First-principles data

We ran PBEsol on HSE06 geometries on the Si–vacancy complex (Si_B–V_N) in h-BN [P63/mmc] (at the measured lattice, charge +1, spin 1/2, about C2 symmetry, nucleus: B with 2 N at 1.41 to 1.42 Å, with the most spin, mean of 2 alike) (remark: the sign means little, as η is near 1) and found that its e²qQ/h for ¹¹B is 3.08 MHz.